Calculated properties

ordered In$_{0.75}$Al$_{0.25}$N in Pm, #6, carbon atom occupying a nitrogen lattice site (next to 1 Al and 3 In), substitution level 1/16 / r2SCAN+D4 / net spin moment of the cell 1 μB / largest spin moment on one atom 0.291 μB
ordered In$_{0.5}$Ga$_{0.5}$Se$_{0.5}$Te$_{0.5}$ in R3m, #160, 2D slab, 1 layer thick / optB88-vdW (remark: doubtful) / ionization potential 5.1 eV